{"formula": "tetragonal TaW", "sg": "P4/nmm", "xc": "DFT-LDA", "average DOS within approximately ±0.2 eV of the Fermi level [states/eV per atom]": 0.591, "mean Fermi velocity ⟨vF⟩ [10⁵ m/s]": 7.354}